Simulation summary

Zn3WAs4 (P-43m, No. 215) | r²SCAN+rVV10 | volume: 23.0 Å³ per atom
Co3Ge (P63/mmc, No. 194) | r2SCAN | volume: 11.3 Å³ per atom
AlGaTeS (R3m, No. 160) | r²SCAN+rVV10 | volume: 25.9 Å³ per atom
ThCoCl6 (P21/c, No. 14) | r²SCAN+U | volume: 27.4 Å³ per atom